Simulation summary

We ran mBEEF on Ni1 Pt1 Si2 Ta2 [P-4m2, #115] (remark: doubtful: the cell and its end members may not have kept one structure) and found that its enthalpy of mixing ΔH_mix from the F-43m end members TaPtSi and TaNiSi is -15.92 meV/atom.